Calculated properties

1. Hf$_{2}$(BO$_{4}$)(PO$_{4}$) (space group I-4): r2SCAN volume 9 Å³/atom
2. intermetallic NiCu$_{12}$Ga$_{3}$ (space group P4/mmm): r2SCAN calculated band gap 0.0 eV